First-principles data

At the DFT (r2SCAN) level, Nb6B3C [Amm2, no. 38] shows a ⟨dNN⟩ for C of 1.777 Å.
At the DFT (PBEsol) level, disilicon carbide [Pm, no. 6] shows a ⟨dNN⟩ for C of 1.561 Å.